First-principles data

Crystal, System, Theory, Remark, Change in potential energy ΔU at t = 1.3 fs [eV], Change in potential energy ΔU at t = 8.9 fs [eV], Change in potential energy ΔU at t = 16.5 fs [eV], Change in potential energy ΔU at t = 24.3 fs [eV], Change in potential energy ΔU at t = 32.6 fs [eV], Change in potential energy ΔU at t = 41.6 fs [eV]
fluorinated monoclinic HfO2(-111) with 18.3 × 10¹⁴ F atoms/cm², "one impact of a neutral 50 eV Xe atom, incident along the normal, on a line that passes 1.14 Å from F 1.0 Å above the top and 1.30 Å from Hf 0.5 Å below the top, slab at 0 K, depths below the host's highest atom, negative above it", r²SCAN molecular dynamics, "one trajectory, not a mean", -0.02, 0.07, 0.97, 4.39, 7.51, 16.57